Calculated properties

crystal & symmetry & case & theory & remark & energy relative to the R32 structure [meV/atom] \\
\hline
zinc tin trioxide & R32 & initial space group R3 & revPBE & doubtful: it includes the strain energy of another functional's geometry & -0.050 \\